SnZnPb₂Se₂Te₂ [P-1, No. 2]; SOGGA (remark: doubtful: it includes the strain energy of another functional's geometry); alloy formation enthalpy from the P2/m parent compounds PbSnSeTe and PbZnSeTe 23.42 meV/atom